First-principles data

α-cristobalite SiO₂(101) with a single-silanol density of 4.9 nm⁻², band of the Si-O stretch of OH bonded to Si (mixed with the motion of the slab's own bonds; one mode per cell) at the reacting site before the step O-SiH2I* + H2O → O-SiH2(OH)* + HI (earlier: SiH2I2 binds at O-H and loses I as HI), A_cell = 1.6 nm²; PBEsol; mean length of the bonds involved in the stretch 1.635 Å
clean Si(001)-2×1, band of the antisymmetric Si-Cl stretch of Cl bonded to Si (one mode per cell) at the reacting site after the step SiH2Cl2(g) → SiHCl2* + H* (at the two atoms of one dimer (bare Si and bare Ge)), 2.4 nm² cell; rev-vdW-DF2 (remark: the product may have lower forms); mean length of the bonds involved in the stretch 2.069 Å